| formula | symmetry | system | functional | remark | result |
|---|---|---|---|---|---|
| a-SiO2 with 4.1 surface OH sites per nm² | - | gain peak (mostly the O-H stretch of hydrogen-bonded OH bonded to Si; the lower in wavenumber of 2 such) in the infrared difference spectrum (after less before, reacting groups only, field normal to the surface, 20 cm-1 line width) of the step O-H* + SiMe3(NC4H8) → O-SiMe2(NC4H8)* + CH4, simulation cell of 1.5 nm² | r2SCAN+rVV10 | such values missed their lab check in r2SCAN+rVV10; one small patch, and a learned potential made the glass; the product may have lower forms | harmonic frequency 2306 cm⁻¹ |
| Si(111) slab bearing a single chemisorbed OH on every top-layer atom | - | band of the bend of OH bonded to Si (mixed with the motion of the slab's own bonds; Si-O stretch of OH bonded to Si; 8 modes per cell) at the reacting site before the step O-H* + HfCl4 → O-HfCl3* + HCl, simulation cell of 1.2 nm² | rev-vdW-DF2 | an idealized termination | harmonic vibrational frequency (intensity-weighted average) 924 cm⁻¹ |
| hexagonal boron nitride | - | beryllium–carbon defect pair (BeB–CB), at the measured lattice, charge 0, Cs symmetry, local vibrational mode: the only one | DFT-PBEsol | may lie within the host's longitudinal optical band | harmonic vibrational frequency 1555 cm⁻¹ |
| monoclinic zirconia | P21/c | magnesium-on-zirconium substitution (MgZr), charge 0, C1 symmetry, local vibrational mode: the only one, mainly a stretch of O-O | DFT (r2SCAN) | its lab check passed, but had no case like this | harmonic vibrational frequency 861 cm⁻¹; harmonic vibrational frequency with ¹⁸O substituted for ¹⁶O at the defect O atom 837 cm⁻¹; harmonic wavenumber after ¹⁶O → ¹⁸O isotope substitution at an O site 1.49 Å from the defect O atom 838 cm⁻¹ |
| pristine InP(110) | - | band of the In-Cl stretch of Cl bonded to In (one mode per cell) at the reacting site after the step HfCl4 → HfCl3* + Cl*, simulation cell of 1.5 nm² | r2SCAN+rVV10 | noisy force constants; the product may have lower forms | harmonic frequency 322 cm⁻¹ |
| clean hexagonal La2O3(0001) | - | band of the Si-O stretch of O bonded to three La and Si (mixed with the rock of CH3 bonded to Si; skeletal bend at La bonded to six O; the lower in wavenumber of 2 such; one mode per cell) at the reacting site after the step SiMe3(NMe2) → SiMe3* + NMe2*, simulation cell of 1.2 nm² | r2SCAN+rVV10 | such values missed their lab check in r2SCAN+rVV10; the product may have lower forms | harmonic frequency 803 cm⁻¹; harmonic wavenumber ν̃ of the deuterated analogue (D instead of H) 680 cm⁻¹ |
| wurtzite gallium nitride | - | boron–cadmium defect pair (BGa–CdGa), charge -1, C1 symmetry, local vibrational mode: the 3rd highest of 7 | RPBE at r2SCAN's lattice | may lie within the host's longitudinal optical band | harmonic vibrational frequency 750 cm⁻¹ |
| cubic yttrium oxide | Ia-3 | germanium–silicon defect pair (GeY–SiY), charge +2, C1 symmetry, local vibrational mode: the highest of 4 found about its light atoms, mainly a stretch of O-Si | HSE06 at r2SCAN's lattice | its lab check passed, but had no case like this | harmonic vibrational frequency 836 cm⁻¹ |
| diamond-cubic germanium | - | carbon–fluorine defect pair (C_Ge–F_i), at the measured lattice, charge +1, Cs symmetry, local vibrational mode: the highest of 4 | RPBE | - | harmonic frequency calculated in the 64-atom host supercell with one k-point 571 cm⁻¹ |
| β-Si3N4(0001) with 6.0 F and 6.0 NH per nm² | - | band of the antisymmetric Si-N stretch of NH bonded to two Si (mixed with the bend of NH bonded to two Si; Si-F stretch of F bonded to Si; 9 modes per cell), simulation cell of 1.5 nm² | r2SCAN+rVV10 | such values missed their lab check in r2SCAN+rVV10 | harmonic vibrational frequency (intensity-weighted average) 962 cm⁻¹ |
| Ru(0001) with no preadsorbed species | - | band of the symmetric C-H stretch of CH3 bonded to Ga (2 modes per cell) at the reacting site after the step GaMe3 → GaMe2* + Me*, simulation cell of 1.0 nm² | rev-vdW-DF2 | such values missed their lab check in r2SCAN+rVV10; the product may have lower forms | harmonic vibrational frequency (intensity-weighted average) 2922 cm⁻¹ |
| a-InGaZnO4 with 6.9 surface OH sites per nm² | - | band of the bend of OH bonded to Ga and In (the lower in wavenumber of 2 such; one mode per cell) at the reacting site after the step O-Si(SiCl3)Cl2* + H2O → O-Si(SiCl3)Cl(OH)* + HCl (earlier: Si2Cl6 binds at O-H and loses Cl as HCl; SiCl3 = trichlorosilyl), simulation cell of 1.2 nm² | r2SCAN+rVV10 | such values missed their lab check in r2SCAN+rVV10; one small patch, and a learned potential made the glass; the product may have lower forms | harmonic frequency 490 cm⁻¹ |
| hydroxylated α-Al2O3(0001) (15.3 bridging OH/nm²) | - | band of the O-H stretch of weakly hydrogen-bonded OH bonded to two Al (2 modes per cell) at the reacting site before the step O-H* + (O)2MoF4* → (O)3MoF3* + HF (earlier: MoF6 binds at O-H and loses F as HF, then the grafted group loses F as HF to another O-H), simulation cell of 1.4 nm² | DFT-PBEsol | such values missed their lab check in r2SCAN+rVV10 | harmonic vibrational frequency (intensity-weighted average) 3682 cm⁻¹ |
| HfO2 (hafnium oxide) | Pca21 | magnesium–silicon defect pair (MgHf–SiHf), charge -2, C1 symmetry, local vibrational mode: the highest of 2, mainly a stretch of O-Si | RPBE at r2SCAN's lattice | its lab check passed, but had no case like this; the structure may be metastable in r2SCAN | harmonic vibrational frequency 815 cm⁻¹ |
| pristine TiN(100) | - | band of the antisymmetric Si-C stretch of CH3 bonded to Si (mixed with the rock of CH3 bonded to Si; the lower in wavenumber of 2 such; 2 modes per cell) at the reacting site after the step SiMe3Cl → SiMe3* + Cl*, simulation cell of 1.2 nm² | rev-vdW-DF2 | such values missed their lab check in r2SCAN+rVV10; the product may have lower forms | harmonic vibrational frequency (intensity-weighted average) 651 cm⁻¹ |
| 3C-silicon carbide | F-43m | carbon–vacancy defect pair (CSi–VSi), 3C polytype, charge -1, Cs symmetry, local vibrational mode: the 3rd highest of 3, mostly of atoms other than the defect's C, in a phonon gap | DFT (r2SCAN) | its lab check passed, but had no case like this | harmonic vibrational frequency 663 cm⁻¹; harmonic vibrational wavenumber after ¹²C → ¹³C isotopic substitution of the defect's C 662 cm⁻¹ |